Within transition-state theory on ωB97M-V//r2SCAN+rVV10, the reaction O-H* + SiH4 → O-SiH3* + H2 on amorphous SiO2 with 4.1×10¹⁴ OH/cm² (1.45 nm² cell, gas at 10 Pa) (remark: not checked against measurements; one patch of a glass that a learned potential made; the slab has a lower form) is found to have a log10 k in s⁻¹ for the product desorption step at 250 °C of 12.3.